DFT results

Calculations on the (010) surface of Se [Cmcm] (7.8 Å film) with HSEsol (remark: doubtful) yield a density of electronic states g(E) within roughly 0.2 eV on either side of the Fermi level of 0.379 states/eV per atom.
Calculations on cubic ordered Hf0.5Ti0.5Ni2 [F-43m] with BEEF-vdW yield a density of electronic states g(E) within roughly 0.4 eV on either side of the Fermi level of 1.242 states/eV per atom.